First-principles data

r2SCAN molecular dynamics run on bare Pt(111), one impact of a neutral 6.8 eV Xe atom, incident at 45° from the normal, on a line that passes 1.53 Å from Pt at the top and 1.54 Å from Pt at the top, slab at 0 K, depths below the host's highest atom, negative above it (remark: one trajectory, not a mean) finished: depth coordinate of the projectile at time 117.6 fs = -1.95 Å, depth coordinate of the projectile at time 134.5 fs = -1.89 Å, depth coordinate of the projectile at time 190.3 fs = -2.29 Å, depth coordinate of the projectile at time 243.3 fs = -2.98 Å, depth coordinate of the projectile at time 295.6 fs = -3.71 Å, depth coordinate of the projectile at time 348.1 fs = -4.42 Å